At the rev-vdW-DF2 level, AlH2_ads + CuI_ads → AlH2I_ads + Cu_ads on mixed Al/Cu-terminated η2-CuAl(001) (b < c < a) (remark: the saddle is only one stage's, and another may be higher; DFT didn't follow the whole path) shows a Cu-I bond length in the transition state (breaking bond) of 3.49 angstrom, an Al···I distance in the TS geometry (bond making) of 2.59 angstrom, an imaginary frequency of the transition state (magnitude, rigid slab) of 27 cm⁻¹, a net adsorbate charge at the transition state from Bader analysis of -1.25 e and a ZPE correction to E_a,fwd of 0.01 eV.